[HSE06] Ba2BiScO6 (Fm-3m): calculated direct band gap = 3.47 eV
[r²SCAN] AuLaPb (F-43m): formation energy per atom = -0.88 eV atom⁻¹
[r²SCAN] B4Cr3W (Imm2): formation energy per atom = -0.40 eV atom⁻¹
[r2SCAN+rVV10] Ba4Ge4H (Pmc21), (013) surface: surface formation energy = 0.68 J/m²